Crystal & System & Theory & Remark & Result \\
\hline
underdense amorphous InGaZnO$_{4}$ of density 5.24 g/cm³ & Zn atom (bonded to 4 O; 3.61 Å from the defect) at an O vacancy holding one H (charge -1; as H on metal; the missing O was bonded to 2 Ga and 1 Zn; nearest metals Ga at 2.0 Å, Ga at 2.2 Å, In at 2.6 Å, Zn at 2.6 Å and Ga at 3.3 Å) & LAK on r2SCAN geometries & such values missed their lab check; a learned potential made the glass; it may ionize in a larger cell; metals trap two of the electrons, and in HSE06 such forms are almost never as stable as charge +1 & ⁶⁷Zn NQCC (C_Q) 23.3 MHz \\
the reaction Al(CH3)2ClF* → Al(CH3)ClF* + CH3* on Al-terminated RuAl(100) & - & optB88-vdW//rev-vdW-DF2 & this method puts whole depositions too far uphill & reaction energy for separately adsorbed reactants and products -0.07 eV \\